Computed values

| Compound | Case | Functional | Remark | IR intensity per cell with the field normal to the surface [km/mol] |
|---|---|---|---|---|
| a-SiO₂ surface at a coverage of 4.1 OH/nm² | band of the bend of OH bonded to Si (mixed with the rock of CH3 bonded to N; antisymmetric N-C stretch of CH3 bonded to N; the higher in wavenumber of 2 such; one mode per cell) at the reacting site before the step O-H* + O-SiMe2(NMe2)* → (O)2SiMe2* + HNMe2 (earlier: SiMe2(NMe2)2 binds at O-H and loses NMe2 as HNMe2), computational cell 1.5 nm² in area | rev-vdW-DF2 | not checked against measurements; one small patch, and a learned potential made the glass | 4.8 |
| H-terminated Si(100)-(2×1) (one H per dimer atom) | band of the antisymmetric deformation of CH3 bonded to C (12 modes per cell) at the reacting site after the step Si-H* + Mo(NtBu)2(NMe2)2 → Si-Mo(NtBu)2(NMe2)* + HNMe2, computational cell 1.2 nm² in area | rev-vdW-DF2 | not checked against measurements; the product may have lower forms | 11 |
| bare beta-Si₃N₄ (0001) | band of the Si-N stretch of N bonded to two C and Si (mixed with the symmetric N-C stretch of CH3 bonded to N; one mode per cell) at the reacting site after the step SiMe3(NMe2) → SiMe3* + NMe2*, computational cell 1.5 nm² in area | rev-vdW-DF2 | not checked against measurements; the product may have lower forms | 3.2 |
| bare a-InGaZnO₄ | band of the rock of CH3 bonded to Ga (mixed with the rock of CH3 bonded to Al; 2 modes per cell) at the reacting site before the step AlMe2* → AlMe* + Me* (earlier: AlMe3 monomer dissociates at its bond to Me), computational cell 1.2 nm² in area | GGA-PBEsol | not checked against measurements; one small patch, and a learned potential made the glass | 2.1 |